{"formula": "fluorite-type CoSi2", "sg": "Fm-3m", "case": "at 4 GPa", "xc": "PBEsol", "DOS within ~0.2 eV of E_F [states/eV per atom]": 0.331, "average electron speed at the Fermi level [10⁵ m/s]": 7.631, "direction-averaged ω_p [eV]": 6.534, "directionally averaged resistivity–mean free path product [10⁻¹⁶ Ω m²]": 9.114, "observed": "CoSi2 (Fm-3m) at ambient pressure: plasma energy 5.8 eV (optical)"}
{"formula": "ScAlN₂", "sg": "R3m, rhombohedral", "xc": "PBEsol", "remark": "without LO-TO splitting", "maximum zone-center phonon frequency (no LO-TO splitting) [cm⁻¹]": 687}
{"formula": "rock-salt CaSe", "sg": "Fm-3m", "case": "at 3 GPa", "xc": "optB88-vdW", "effective mass of electrons [m₀]": 0.38}
{"formula": "GaN", "case": "under biaxial strain of +0.8% in the (112̄0) plane", "xc": "PBEsol", "arithmetic mean of the Voigt and Reuss shear moduli [GPa]": 106.6, "isotropic Young's modulus in the Voigt–Reuss–Hill (VRH) scheme [GPa]": 267.2, "E_strain [meV atom⁻¹]": 1.323, "Hill-averaged Poisson ratio": 0.254, "longitudinal sound speed in the polycrystalline material [km s⁻¹]": 7.307, "observed": "unstrained GaN (P63mc): Young's modulus 323 GPa (single crystal, 298 K); unstrained GaN (wurtzite, P63mc): shear modulus 121 GPa (single crystal, indentation), Poisson's ratio 0.23, longitudinal speed of sound 8 km/s"}